| crystal | space group | theory | remark | ΔE_mix vs. Fm-3m TiC and Fm-3m HfC [meV per atom] |
|---|---|---|---|---|
| Ti2HfC3 | Immm | WC | doubtful: it includes the strain energy of another functional's geometry | 52.49 |